Task: estimate the r2SCAN on HSE06 geometries result for the v_O-Sr_La associate in A-La2O3 (charge 0, spin 1/2, on the O site with 6 La at a mean 2.73 Å, about Cs symmetry, nucleus: La with 6 O at 2.30 to 2.72 Å, with the most spin) (remark: the isotropic part lacks core polarization).
Answer: isotropic part of the ¹³⁹La hyperfine tensor 158 MHz and lanthanum-139 axial hyperfine parameter b (with A∥ = a + 2b) 23.7 MHz